Relaxed structures from a DFT study of interstitial H in amorphous In-Ga-Zn oxide (In:Ga:Zn = 1:1:2)

They can include metastable forms and reference structures, such as a clean host or a free molecule. Learned potentials proposed many of the starting structures, and made any amorphous part.

A periodic cell (Ga18HIn18O90Zn36, charge +1), relaxed in HSE06:
163
Lattice="12.8108 0 0 0 12.8108 0 0 0 12.8108" pbc="T T T"
O 10.59 0.287 0.201
Zn 0.25 4.451 0.249
O 6.813 5.158 0.259
Ga 9.019 12.109 0.322
O 11.893 6.007 0.485
Zn 7.285 7.051 0.503
Ga 3.271 3.225 0.571
O 3.921 9.095 0.575
O 2.449 1.631 0.661
O 8.855 10.31 0.689
O 2.092 4.642 0.764
Zn 2.006 8.491 0.825
In 4.232 11.315 0.754
Ga 6.701 0.903 1.001
O 12.019 2.795 1.013
O 5.003 0.425 1.108
O 0.43 12.649 1.34
O 4.537 5.923 1.407
Ga 11.5 9.674 1.451
O 7.167 2.606 1.6
Ga 10.438 3.58 1.565
In 11.53 0.821 1.978
In 5.957 4.409 2.014
O 7.963 12.728 2.011
O 4.33 3.147 2.131
Ga 2.834 5.726 2.079
O 10.476 8.287 2.067
Zn 5.181 8.658 2.092
O 0.491 9.34 2.129
Zn 3.452 0.911 2.236
O 7.1 7.941 2.173
Zn 11.332 6.548 2.323
Zn 8.708 9.126 2.262
O 2.826 11.767 2.298
O 2.148 7.371 2.367
O 5.351 10.593 2.516
O 11.343 11.205 2.517
O 9.941 2.136 2.583
O 10.148 5.038 2.573
In 0.789 11.337 2.877
Zn 6.93 11.444 3.12
In 8.152 1.634 3.407
O 7.117 5.166 3.526
O 2.547 4.786 3.639
Ga 0.927 8.117 3.617
O 12.766 6.322 3.699
Zn 3.794 10.828 3.661
O 8.366 10.293 3.817
Zn 10.071 11.349 3.9
O 12.05 0.702 3.973
Zn 3.684 3.289 3.983
O 5.01 8.142 3.998
O 3.079 1.458 4.08
Zn 9.113 4.743 4.095
In 6.796 7.149 4.167
O 6.441 0.473 4.333
Ga 0.925 4.923 4.422
O 2.354 9.382 4.358
O 9.179 0.196 4.747
O 0.178 3.274 4.703
In 1.091 1.235 4.773
O 1.23 11.934 4.777
O 8.324 3.146 4.978
O 12.646 8.385 5.111
Zn 4.574 0.732 5.215
Ga 3.627 8.293 5.157
Zn 10.798 1.142 5.268
Zn 6.703 4.157 5.306
O 9.837 6.115 5.313
O 4.071 11.648 5.368
O 4.864 3.611 5.475
H 9.249 6.887 5.463
O 2.996 6.707 5.626
O 7.978 8.073 5.62
O 10.39 10.417 5.577
Ga 7.603 12.765 5.715
Ga 8.618 9.803 5.762
Zn 4.412 5.503 5.982
O 6.29 5.989 5.965
In 11.775 6.586 6.025
In 2.232 10.825 6.2
O 7.224 11.037 6.206
O 0.719 5.364 6.274
Ga 11.829 9.564 6.258
Zn 5.304 10.705 6.492
O 3.854 9.353 6.706
O 1.026 1.62 6.767
In 12.555 3.377 6.782
O 10.688 2.091 6.89
Zn 8.755 2.58 6.912
O 7.474 1.116 7.077
O 4.271 1.212 7.095
O 0.383 10.39 7.128
Zn 7.069 7.245 7.211
Zn 2.123 6.259 7.316
O 11.187 8.152 7.3
Zn 4.276 3.144 7.455
O 11.322 5.131 7.607
O 8.878 9.725 7.726
O 3.662 4.946 7.754
Zn 2.424 1.029 7.934
O 8.183 3.969 8.127
Zn 9.527 5.325 8.265
O 5.49 11.291 8.321
O 2.288 11.83 8.29
In 5.903 0.728 8.431
O 8.571 7.013 8.539
Ga 9.865 8.401 8.537
Zn 3.998 8.651 8.544
O 5.69 7.616 8.593
Zn 11.383 1.394 8.667
O 2.398 7.545 8.694
Ga 0.481 11.362 8.675
O 12.595 2.996 8.812
In 7.464 10.702 8.799
O 5.532 2.782 8.98
Zn 4.568 5.951 9.106
O 11.884 12.425 9.075
O 2.636 2.125 9.495
Ga 6.951 3.803 9.492
Zn 3.887 11.574 9.528
In 12.221 4.89 9.631
O 7.469 12.604 9.581
O 6.247 5.388 10.146
O 10.22 5.151 10.235
In 7.194 7.334 10.199
O 10.579 8.575 10.193
O 4.782 0.343 10.266
Zn 0.995 2.362 10.29
O 0.187 6.644 10.281
O 7.638 9.363 10.344
O 3.825 9.673 10.275
O 0.365 10.445 10.278
O 10.421 1.696 10.407
Ga 1.958 7.083 10.436
Zn 4.231 2.244 10.526
Zn 8.869 0.584 10.604
Zn 9.637 3.394 10.7
O 7.773 2.882 10.847
O 3.475 6.141 10.76
Zn 12.391 8.607 10.947
Zn 2.061 10.173 11.182
O 9.607 11.57 11.166
In 11.68 11.828 11.214
Zn 6.258 12.285 11.192
O 12.767 3.654 11.319
O 0.282 0.684 11.442
In 9.34 9.482 11.632
Ga 4.919 9.17 11.741
O 1.521 8.374 11.766
O 5.848 7.593 11.875
Zn 11.664 2.001 12.014
O 4.449 3.477 12.01
O 8.699 7.333 12.002
In 4.935 5.566 12.065
In 10.242 5.996 12.151
O 5.696 10.763 12.162
O 2.615 11.689 12.193
O 7.637 0.37 12.301
O 11.55 9.865 12.43
Zn 7.73 3.504 12.66
O 9.64 3.994 12.728
Ga 1.519 0.24 12.752
